First-principles data

1. Sr₆CdSn(BO₃)₆ [#148]: r2SCAN meta-GGA square root of the per-axis mean-square displacement (MSD) of Sr at 0 K 0.041 Å, square root of the per-axis mean-square displacement (MSD) of Cd at 0 K 0.038 Å, square root of the per-axis mean-square displacement (MSD) of Sn at 0 K 0.031 Å, square root of the per-axis mean-square displacement (MSD) of B at 0 K 0.053 Å, square root of the per-axis mean-square displacement (MSD) of O at 0 K 0.059 Å
2. Dy2OS2 [Pnma]: r2SCAN meta-GGA square root of the per-axis mean-square displacement (MSD) of Dy at 0 K 0.033 Å, square root of the per-axis mean-square displacement (MSD) of O at 0 K 0.052 Å, square root of the per-axis mean-square displacement (MSD) of S at 0 K 0.051 Å
3. RbKAgF₆ [#8]: r2SCAN meta-GGA square root of the per-axis mean-square displacement (MSD) of Rb at 0 K 0.050 Å, square root of the per-axis mean-square displacement (MSD) of K at 0 K 0.069 Å, square root of the per-axis mean-square displacement (MSD) of Ag at 0 K 0.040 Å, square root of the per-axis mean-square displacement (MSD) of F at 0 K 0.073 Å
4. RbLa₂NbO₆ [#12]: r2SCAN meta-GGA square root of the per-axis mean-square displacement (MSD) of Rb at 0 K 0.046 Å, square root of the per-axis mean-square displacement (MSD) of La at 0 K 0.033 Å, square root of the per-axis mean-square displacement (MSD) of Nb at 0 K 0.033 Å, square root of the per-axis mean-square displacement (MSD) of O at 0 K 0.059 Å
5. Na₂Pr₄O₂Cl₉ [#11]: r2SCAN meta-GGA square root of the per-axis mean-square displacement (MSD) of Na at 0 K 0.079 Å, square root of the per-axis mean-square displacement (MSD) of Pr at 0 K 0.037 Å, square root of the per-axis mean-square displacement (MSD) of O at 0 K 0.056 Å, square root of the per-axis mean-square displacement (MSD) of Cl at 0 K 0.063 Å
6. Ni₂HfGeO₆ [#146]: r2SCAN+U square root of the per-axis mean-square displacement (MSD) of Ni at 0 K 0.038 Å, square root of the per-axis mean-square displacement (MSD) of Hf at 0 K 0.027 Å, square root of the per-axis mean-square displacement (MSD) of Ge at 0 K 0.032 Å, square root of the per-axis mean-square displacement (MSD) of O at 0 K 0.051 Å
7. ordered CdSe₀.₅S₀.₅ [#156]: r2SCAN+rVV10 square root of the per-axis mean-square displacement (MSD) of Cd at 0 K 0.048 Å, square root of the per-axis mean-square displacement (MSD) of Se at 0 K 0.046 Å, square root of the per-axis mean-square displacement (MSD) of S at 0 K 0.054 Å
8. BaPdF₄ [#140]: r2SCAN meta-GGA square root of the per-axis mean-square displacement (MSD) of Ba at 0 K 0.040 Å, square root of the per-axis mean-square displacement (MSD) of Pd at 0 K 0.039 Å, square root of the per-axis mean-square displacement (MSD) of F at 0 K 0.070 Å
9. hexagonal cadmium hydroxide: r2SCAN+rVV10 square root of the per-axis mean-square displacement (MSD) of Cd at 0 K 0.041 Å, square root of the per-axis mean-square displacement (MSD) of O at 0 K 0.063 Å, square root of the per-axis mean-square displacement (MSD) of H at 0 K 0.156 Å
10. Sr₂TiIrO₆ [#12]: r2SCAN meta-GGA square root of the per-axis mean-square displacement (MSD) of Sr at 0 K 0.041 Å, square root of the per-axis mean-square displacement (MSD) of Ti at 0 K 0.038 Å, square root of the per-axis mean-square displacement (MSD) of Ir at 0 K 0.024 Å, square root of the per-axis mean-square displacement (MSD) of O at 0 K 0.059 Å
11. perovskite samarium chromite: r2SCAN+U square root of the per-axis mean-square displacement (MSD) of Sm at 0 K 0.031 Å, square root of the per-axis mean-square displacement (MSD) of Cr at 0 K 0.034 Å, square root of the per-axis mean-square displacement (MSD) of O at 0 K 0.053 Å
12. BaTe₃O₇ [#14]: r2SCAN meta-GGA square root of the per-axis mean-square displacement (MSD) of Ba at 0 K 0.043 Å, square root of the per-axis mean-square displacement (MSD) of Te at 0 K 0.036 Å, square root of the per-axis mean-square displacement (MSD) of O at 0 K 0.064 Å
13. CaZn₂F₆ [#162]: r2SCAN meta-GGA square root of the per-axis mean-square displacement (MSD) of Ca at 0 K 0.048 Å, square root of the per-axis mean-square displacement (MSD) of Zn at 0 K 0.044 Å, square root of the per-axis mean-square displacement (MSD) of F at 0 K 0.065 Å
14. Mg₅MnSb₄ [#156]: r2SCAN+rVV10 square root of the per-axis mean-square displacement (MSD) of Mg at 0 K 0.067 Å, square root of the per-axis mean-square displacement (MSD) of Mn at 0 K 0.053 Å, square root of the per-axis mean-square displacement (MSD) of Sb at 0 K 0.043 Å
15. monoclinic barium carbonate: r2SCAN meta-GGA square root of the per-axis mean-square displacement (MSD) of Ba at 0 K 0.038 Å, square root of the per-axis mean-square displacement (MSD) of C at 0 K 0.055 Å, square root of the per-axis mean-square displacement (MSD) of O at 0 K 0.069 Å
16. Cu2AlBS4 [I-4]: r2SCAN meta-GGA square root of the per-axis mean-square displacement (MSD) of Cu at 0 K 0.050 Å, square root of the per-axis mean-square displacement (MSD) of Al at 0 K 0.050 Å, square root of the per-axis mean-square displacement (MSD) of B at 0 K 0.058 Å, square root of the per-axis mean-square displacement (MSD) of S at 0 K 0.046 Å
17. olivine-type LiInSiO₄: r2SCAN meta-GGA square root of the per-axis mean-square displacement (MSD) of Li at 0 K 0.094 Å, square root of the per-axis mean-square displacement (MSD) of In at 0 K 0.033 Å, square root of the per-axis mean-square displacement (MSD) of Si at 0 K 0.041 Å, square root of the per-axis mean-square displacement (MSD) of O at 0 K 0.055 Å
18. Ca4Bi6O13 [Amm2]: r2SCAN meta-GGA square root of the per-axis mean-square displacement (MSD) of Ca at 0 K 0.048 Å, square root of the per-axis mean-square displacement (MSD) of Bi at 0 K 0.032 Å, square root of the per-axis mean-square displacement (MSD) of O at 0 K 0.063 Å
19. K3Tl3SnO8 [R-3m]: r2SCAN meta-GGA square root of the per-axis mean-square displacement (MSD) of K at 0 K 0.059 Å, square root of the per-axis mean-square displacement (MSD) of Tl at 0 K 0.032 Å, square root of the per-axis mean-square displacement (MSD) of Sn at 0 K 0.032 Å, square root of the per-axis mean-square displacement (MSD) of O at 0 K 0.058 Å
20. AuOF [R-3]: r2SCAN meta-GGA square root of the per-axis mean-square displacement (MSD) of Au at 0 K 0.033 Å, square root of the per-axis mean-square displacement (MSD) of O at 0 K 0.052 Å, square root of the per-axis mean-square displacement (MSD) of F at 0 K 0.076 Å
21. α-zinc orthovanadate: r2SCAN meta-GGA square root of the per-axis mean-square displacement (MSD) of Zn at 0 K 0.043 Å, square root of the per-axis mean-square displacement (MSD) of V at 0 K 0.037 Å, square root of the per-axis mean-square displacement (MSD) of O at 0 K 0.057 Å
22. Cr3Se3S [Cm]: r2SCAN meta-GGA square root of the per-axis mean-square displacement (MSD) of Cr at 0 K 0.044 Å, square root of the per-axis mean-square displacement (MSD) of Se at 0 K 0.041 Å, square root of the per-axis mean-square displacement (MSD) of S at 0 K 0.049 Å
23. tetraindium tritelluride [#58]: r2SCAN+rVV10 square root of the per-axis mean-square displacement (MSD) of In at 0 K 0.048 Å, square root of the per-axis mean-square displacement (MSD) of Te at 0 K 0.043 Å
24. Sr2Ga2S5 [Pbca]: r2SCAN meta-GGA square root of the per-axis mean-square displacement (MSD) of Sr at 0 K 0.046 Å, square root of the per-axis mean-square displacement (MSD) of Ga at 0 K 0.044 Å, square root of the per-axis mean-square displacement (MSD) of S at 0 K 0.053 Å
25. YN [P63/mmc]: r2SCAN meta-GGA square root of the per-axis mean-square displacement (MSD) of Y at 0 K 0.034 Å, square root of the per-axis mean-square displacement (MSD) of N at 0 K 0.056 Å
26. WOI₃ [#136]: r2SCAN+U+rVV10 square root of the per-axis mean-square displacement (MSD) of W at 0 K 0.032 Å, square root of the per-axis mean-square displacement (MSD) of O at 0 K 0.056 Å, square root of the per-axis mean-square displacement (MSD) of I at 0 K 0.043 Å
27. scandium(III) telluride [#148]: r2SCAN+rVV10 square root of the per-axis mean-square displacement (MSD) of Sc at 0 K 0.049 Å, square root of the per-axis mean-square displacement (MSD) of Te at 0 K 0.039 Å
28. Ag₂GaBO₄ [#82]: r2SCAN meta-GGA square root of the per-axis mean-square displacement (MSD) of Ag at 0 K 0.047 Å, square root of the per-axis mean-square displacement (MSD) of Ga at 0 K 0.038 Å, square root of the per-axis mean-square displacement (MSD) of B at 0 K 0.052 Å, square root of the per-axis mean-square displacement (MSD) of O at 0 K 0.057 Å
29. LiYSe2 [R-3m]: r2SCAN meta-GGA square root of the per-axis mean-square displacement (MSD) of Li at 0 K 0.121 Å, square root of the per-axis mean-square displacement (MSD) of Y at 0 K 0.041 Å, square root of the per-axis mean-square displacement (MSD) of Se at 0 K 0.043 Å
30. GaOCl [Pmmn]: r2SCAN+rVV10 square root of the per-axis mean-square displacement (MSD) of Ga at 0 K 0.039 Å, square root of the per-axis mean-square displacement (MSD) of O at 0 K 0.053 Å, square root of the per-axis mean-square displacement (MSD) of Cl at 0 K 0.055 Å
31. NaMnP [#129]: r2SCAN meta-GGA square root of the per-axis mean-square displacement (MSD) of Na at 0 K 0.071 Å, square root of the per-axis mean-square displacement (MSD) of Mn at 0 K 0.045 Å, square root of the per-axis mean-square displacement (MSD) of P at 0 K 0.051 Å
32. Ca₂PdO₄ [#55]: r2SCAN meta-GGA square root of the per-axis mean-square displacement (MSD) of Ca at 0 K 0.045 Å, square root of the per-axis mean-square displacement (MSD) of Pd at 0 K 0.029 Å, square root of the per-axis mean-square displacement (MSD) of O at 0 K 0.054 Å